DFT results

Within r2SCAN+rVV10, the reaction Nb-O + H2 → Nb-H + H-O of one molecule with one Nb-O bond in a-Nb2O5 (at one 1.88 Å bond picked for a low transition state and for a low product, with the attacked Nb bonded to 5 O, and the leaving O to 2 Nb at an angle of 99° to the bond, with the molecule beside it, before it reacts) (remark: a learned potential made the glass) is found to have a partial charge of the attacked niobium from Bader analysis of 2.71 e, a net atomic charge of the leaving O from Bader analysis of -1.07 e, a Bader effective charge of the attacking H atom from the molecule of 0.03 e and a Bader charge on the transferred H atom of -0.01 e.